With DFT-HSE06, we obtain for a phosphorus-for-silicon substitution (P_Si) (site 7 of 7) in Sn3Ge2Si7 (space group P3m1) (sublattice concentration 1/21) (remark: doubtful: it includes the strain energy of another functional's geometry) a substitution energy E_sub of 0.19 eV.
With DFT-r2SCAN, we obtain for Mo2TiSi3Ge3 (space group C2) a formation energy from the elements of -0.29 eV/atom.
With DFT-HSE06, we obtain for a neutral magnesium interstitial (Mg_i) in Cd2Mg2S3Se (space group Cm) (cell size N_atoms = 32) a calculated HOMO-LUMO energy gap ΔE_HL of 1.189 eV.
Calculations on an YAsSe(010) slab (space group Pnma) (5.8-Å-thick slab) with DFT-r2SCAN yield a surface energy per unit area of 1.37 J/m^2.
Calculations on Zr substituting for Sc (site 2 of 5) in Sc2Te3 (space group P-1) (1 in 16) with DFT-HSE06 yield a calculated widest gap in the density of states around E_F of 0.660 eV and a calculated HOMO-LUMO energy gap ΔE_HL of 0.000 eV.
Calculations on a ZrBaN2(100) slab (space group P4/nmm) (8.3-Å-thick slab) with HLE17 yield an ionisation energy of 3.44 eV.
Calculations on SiSbTe2S (space group P1) with HSE06+D3(BJ) yield an E_onset (α = 10 μm⁻¹) of 1.812 eV, a R at 589 nm of 44.71 %, a refractive index at a wavelength of 589 nm of 4.724, an extinction coefficient k at 589 nm of 1.188, a refractive index at a wavelength of 193 nm of 1.635 and an extinction coefficient k at 193 nm of 1.916.
With DFT-r2SCAN, we obtain for BiCdO3 (space group R3) a C44 of 33.79 GPa, an isotropic Poisson ratio (VRH) of 0.351, a polycrystalline longitudinal sound velocity of 4.440 km s⁻¹, an aggregate shear-wave velocity V_S of 2.126 km s⁻¹ and a θ_D from elastic constants of 292.4 K.
With r2SCAN+rVV10, we obtain for Ag2CrGaF8 (space group Cmmm) a largest local spin magnetic moment μ_spin of 2.518 Bohr magnetons.
With rev-vdW-DF2, we obtain for an antimony-for-selenium substitution (Sb_Se) (site 6 of 7) in ordered HfSe1.75Te0.25 (space group P3m1) (sublattice concentration 1/21) (remark: doubtful: it includes the strain energy of another functional's geometry) a substitution energy E_sub of 2.62 eV.
Calculations on the (100) surface of BaAuAgGe2 (space group I-4m2) (9.1 Å film) with DFT-PBEsol yield a mean density of states in a window of roughly ±0.2 eV centred on E_F of 0.458 states/eV per atom.
Calculations on the (110) surface of MnNi2Zn (space group Fm-3m) (4.0 Å film) with DFT-PBEsol (remark: doubtful) yield a spin polarisation of the electronic states near the Fermi level of -14.33 %.